{"compound": "C", "space_group": "Fd-3m, No. 227", "system": "tungsten on a lattice site, charge -1, spin 1/2, about D2d symmetry, nucleus: W with 12 C at 1.86 to 2.60 Å, part of the defect and with the most spin", "method": "HSE06", "remark": "transition-metal guests' couplings missed their lab check; much of the isotropic part may be the PAW potential's error; the PAW potential made test molecules' isotropic parts too large; the orbital term is left out, and may be large; the isotropic part lacks core polarization; in a test radical the isotropic part was over 25% off the all-electron value", "isotropic hyperfine parameter a for ¹⁸³W [MHz]": -80.5}
{"compound": "InGaZnO4", "space_group": "P2/m, No. 10", "system": "tungsten–magnesium complex (W_In–Mg_Zn), Ga and Zn ordered in rows, charge +1, spin 1, on the In site with 6 O at a mean 2.19 Å, about C1 symmetry, nucleus: W with 6 O at 2.02 to 2.12 Å, part of the defect and with the most spin", "method": "PBEsol on HSE06 geometries", "remark": "transition-metal guests' couplings missed their lab check; sensitive to the k-mesh; much of the isotropic part may be the PAW potential's error; the PAW potential made test molecules' isotropic parts too large; rough, as it's sensitive to the k-mesh; the orbital term is left out, and may be large; the isotropic part lacks core polarization", "isotropic hyperfine parameter a for ¹⁸³W [MHz]": -23.5}